Computed values

When the dhcp aluminum (10-10) surface in P6<sub>3</sub>/mmc, No. 194 (4.9 Å slab) is calculated with PBE+D3(BJ) (remark: doubtful), the density of states within about 0.2 eV of the Fermi energy is 0.426 states/eV per atom.
We ran PBE on InAu2BiSb2 in R3m and found that its density of states within about 0.2 eV of the Fermi energy is 0.433 states/eV per atom.